Simulation summary

r²SCAN run on molybdenum-doped cubic SrTiO3 (space group Pm-3m), 12.5% Ti-site substitution, 2.1×10²¹ cm⁻³, periodically doped with neutral impurities, r2SCAN cell parameters from before doping, excluding SOC (remark: not checked against measurements; its carriers are neither clearly free nor bound) finished: total magnetic moment per dopant = 2 Bohr magnetons, magnetisation projected onto the Mo atom = 1.22 Bohr magnetons, magnetization on the sites adjacent to Mo = 0.02 Bohr magnetons